Q: What does PBEsol give for Nb$_3$Ni (#223)?
A: The calculated band gap is 0.0 eV.

Q: What does revPBE0 give for cubic CaF$_2$ (ε$_{biax}$ = +2% in the (110) plane)?
A: The calculated band gap is 10.3 eV.
When unstrained CaF2 (fluorite, Fm-3m) is measured, the band gap is 12.0 eV.